With r2SCAN+rVV10, we obtain for P-3m1 PdTe2(0001) on Fm-3m Au(111), fit 2 a work of separation of 1.24 J/m², a shortest distance across of 2.71 Å and a contact potential of -0.353 eV.
With r2SCAN+rVV10 with HSE06 band edges, we obtain for a film of TmMg(100) (Pm3̄m) on SrCN₂(011̄2) (R3̄m) (remark: this method failed a lab check: a barrier's change between two metals on one substrate; 4f levels left out) an electron barrier of 0.689 eV and a hole barrier of 3.72 eV.
With r2SCAN+rVV10, we obtain for I4/mmm MoSi2(101) on I4/mmm Pr2O2Te(101) a shortest distance across of 2.96 Å and an interface dipole of 2.05 eV.
Calculations on Ni2 Si3 Zr1 (I4/mmm) with r2SCAN meta-GGA yield a bulk modulus of 173 GPa.
With r2SCAN+rVV10, we obtain for Al(110) (Fm3̄m) deposited on BiFeO₃(112̄0) (R3c) a shortest distance across of 1.76 Å.
With r2SCAN+rVV10 with HSE06 band edges, we obtain for LiCoO₂(0001) (R3̄m) on CaO(100) (Fm3̄m) a valence offset (film less substrate) of -0.0290 eV and a conduction offset (film less substrate) of -1.09 eV.
Calculations on Ta(100) (Im3̄m) deposited on SrCO₃(101) (Pnma) with r2SCAN+rVV10 yield a shortest distance across of 2.19 Å and an interface dipole of 2.18 eV.
Calculations on Cl1 Cu2 Te1 (P4mm) with r2SCAN+rVV10 yield a density of 5.61 g/cm³, an energy above competing phases of 44 meV/atom, a cohesive energy of 3.34 eV/atom and a states at Fermi level of 0.26 per eV per atom.
Calculations on MoS₂(0001) (P6₃/mmc) on PtF₄(110) (Fdd2), coincidence cell 3 with r2SCAN+rVV10 with HSE06 band edges yield a valence offset (film less substrate) of 1.53 eV and a conduction offset (film less substrate) of -0.327 eV.
With r2SCAN+rVV10, we obtain for Cd(0001) (P6₃/mmc) deposited on Mo₂C(010) (Pbcn) a work of separation of 2.39 J/m², a shortest distance across of 2.37 Å and a contact potential of -0.529 eV.
With r2SCAN meta-GGA, we obtain for a film of Sc₃Si₅ on Ge(110) an interface energy of 0.0871 J/m².
With r2SCAN meta-GGA, we obtain for a film of Ho on AlAs(001) an interface energy of -2.11 J/m².
Calculations on KAlF₄(102) (P4/mbm) on SnO₂(101) (P4₂/mnm), coincidence cell 2 with r2SCAN+rVV10 with HSE06 band edges yield a valence offset (film less substrate) of -2.34 eV and a conduction offset (film less substrate) of 4.51 eV.
Calculations on a SrFI/In2Se3-tet van der Waals heterostructure with r2SCAN+rVV10 yield a binding energy of 9.69 meV/Å², a spacing of 3.70 Å and an interface dipole of -0.0517 eV.
Calculations on ZrTe₅(010) (Cmcm) deposited on La₄O₄Se₃(100) (Amm2) with r2SCAN+rVV10 (remark: this method failed a lab check: work of separation) yield a work of separation of 0.395 J/m².
Calculations on Fm-3m Al(111) on R3c Ag3AsSe3(11-20) with r2SCAN+rVV10 with HSE06 band edges (remark: this method failed a lab check: a barrier's change between two metals on one substrate) yield an electron barrier of 0.789 eV and a hole barrier of 0.558 eV.